{"formula": "monoclinic Cs2KCdF6", "sg": "C2/m", "xc": "HISS", "atomic volume [Å^3/atom]": 20.2}
{"formula": "wurtzite CdS", "sg": "P63mc", "xc": "B3PW91", "calculated E_g [eV]": 2.32, "experimental value": "band gap = 2.4 eV (295 K)"}
{"formula": "rhombohedral Al5P2As2Sb", "sg": "R3m", "xc": "HSE06", "calculated direct band gap [eV]": 1.459}
{"formula": "hexagonal Zr5AlC2", "sg": "P-6m2", "xc": "r2SCAN", "atomic volume [Å^3/atom]": 18.1}
{"formula": "trigonal SnSi11", "sg": "P3m1", "xc": "PET-MAD-S 1.6 (machine-learned potential)", "elastic stiffness constant C44 [GPa]": 41.49, "Poisson's ratio (Hill)": 0.247, "empirical-model Hv [GPa]": 7.508, "longitudinal acoustic velocity (polycrystalline average) [km/s]": 7.291, "isotropic aggregate V_S [km/s]": 4.227, "elastic Debye temperature θ_D [K]": 504.1}
{"formula": "trigonal NaLiCdO2", "sg": "P3m1", "xc": "r2SCAN", "static dielectric constant ε_0": 9.8}
{"formula": "CsRb3Se2", "sg": "P-4m2", "xc": "WC", "calculated E_g [eV]": 1.78}
{"formula": "RuGe", "sg": "P6/mmm", "xc": "PBEsol", "remark": "without LO-TO splitting", "highest-frequency Γ mode without LO–TO splitting [cm^-1]": 308}
{"formula": "hexagonal Cs3AgO", "sg": "P63/mmc", "xc": "PBEsol", "bulk elastic modulus [GPa]": 8}
{"formula": "orthorhombic RuSi", "sg": "Immm", "xc": "PBEsol", "enthalpy of formation [eV/atom]": -0.64, "experimental value": "RuSi (phase not stated): formation enthalpy = -84.5 kJ/mol (298 K)"}
{"formula": "trigonal Cd4Zn2Se5Te", "sg": "P3m1", "case": "external pressure of 2 GPa", "xc": "PBEsol", "remark": "without LO-TO splitting", "highest-frequency Γ mode without LO–TO splitting [cm^-1]": 225}
{"formula": "LuTaSe4", "sg": "P2/c", "xc": "PET-OMat-S (machine-learned potential)", "remark": "without LO-TO splitting", "highest-frequency Γ mode without LO–TO splitting [cm^-1]": 257}